Computed values

## In-Ga-Zn oxide (amorphous, 3:1:1 metal atomic ratio), Zn atom (bonded to 5 O; 3.69 Å from the defect) at an O vacancy holding one H (charge +1; as H on metal; the missing O was bonded to 2 In and 1 Zn; nearest metals In at 1.8 Å, Zn at 1.9 Å, In at 2.1 Å, In at 3.3 Å and Zn at 3.4 Å)
r2SCAN meta-GGA results
remark: not checked against measurements; a learned potential made the glass; includes a lasting rearrangement of the glass; without the cell's charged background, about 0.2 eV higher per unit of positive charge; with the core hole its sign may differ
initial-state Zn 1s binding-energy shift (relative to its element's mean in the defect-free film): -0.14 eV
initial-state Zn 1s binding-energy shift (relative to the same atom without the defect): -0.01 eV

## vapor-phase conversion of Pt(CH3)2 and N2O to PtO(CH3)2 and N2 via oxygen transfer
PW6B95-D3(BJ)//ωB97X-D3(BJ) results
remark: the same calculation in ωB97M-V missed its lab check on activation energies
activation enthalpy at 298 K (from separated reactants, singlet path): 107.6 kJ/mol